Simulation summary

Crystal  Symmetry  Method  Bandgap pressure coefficient αP [meV/GPa]  Calculated V(dE_g/dV) [eV]  Calculated volume deformation potential of the minimum direct band gap [eV]  Bulk modulus (K) [GPa]
monoclinic CsHO4S  -  r2SCAN  229  -4.02  -4.02  17.5
orthorhombic F6HgSr2  Immm  r2SCAN  31.9  -2.65  -2.60  83.2